According to r²SCAN, La20Cu9O40 in P-1 has a magnetic moment of 0.00 μ_B/atom.

According to r2SCAN+rVV10, K2AgYbCl6 (potassium silver ytterbium chloride) in R-3m has a magnetic moment of 0.00 μ_B/atom.